First-principles data

MACE-MPA-0 (machine-learned potential) gives MoRu2Co (Cmcm) a bulk modulus of 274 GPa.

EAM (force field) gives CoNi4Ag3 (P4mm) a bulk modulus of 121 GPa.

SevenNet-l3i5 (machine-learned potential) gives Na2BeSnP2 (P3m1) (in the Na2BeGeP2 lattice) a bulk modulus of 63 GPa.

HSE06 gives V2CrMn (Fm-3m) a bulk modulus of 262 GPa.

MACE-MPA-0 (machine-learned potential) gives YTiGe (P4/nmm) a bulk modulus of 83 GPa.

GGA-PBEsol gives Al2SSe2 (Cc) (in the Ga2SSe2 lattice) a bulk modulus of 33 GPa.

r²SCAN gives Rb2O (Pnma) a bulk modulus of 25 GPa.

SevenNet-0 (machine-learned potential) predicts that Cd2Hg2STe3 (P3m1) has a bulk modulus of 34 GPa.